| compound | space group | case | functional | remark | principal ²⁰⁷Pb hyperfine coupling constant of smallest magnitude [MHz] | principal ²⁰⁷Pb hyperfine coupling constant, middle by magnitude [MHz] | ²⁰⁷Pb hyperfine principal component with the largest absolute value [MHz] |
|---|---|---|---|---|---|---|---|
| beta-Si3N4 | #176 | Pb at the Si position, charge -1, spin 1/2, about Cs symmetry, nucleus: Pb with 4 N at 2.12 to 2.15 Å, part of the defect and with the most spin | hybrid DFT (HSE06) | this charge is never the stable one; the isotropic part lacks core polarization | 33745 | 33815 | 33868 |